Calculated properties

1. CuGaSTe in Cc, monoclinic: r²SCAN ΔHf -0.50 eV atom⁻¹
2. Sc2In2GaN5 in C2/m, monoclinic: r2SCAN+rVV10 ΔHf -0.91 eV atom⁻¹
3. In4BiSb3O8 in R-3m: HSE (remark: doubtful: it includes the strain energy of another functional's geometry) ΔHf -1.15 eV atom⁻¹
4. Co2Ge in Pnma: HSE (remark: doubtful: it includes the strain energy of another functional's geometry) ΔHf -0.01 eV atom⁻¹
5. Zn3Ta2O8 in C2/c, monoclinic: r2SCAN+D3(BJ) ΔHf -2.44 eV atom⁻¹
6. UCo in I213: MACE-MPA-0 (machine-learned potential) ΔHf -0.25 eV atom⁻¹
7. Fe5Ag3PtNi in Pmm2, orthorhombic: r²SCAN (remark: doubtful: it includes the strain energy of another functional's geometry) ΔHf 0.18 eV atom⁻¹
8. Y3Ni2CuAl3 in P-62m: HSE (remark: doubtful: it includes the strain energy of another functional's geometry) ΔHf -0.58 eV atom⁻¹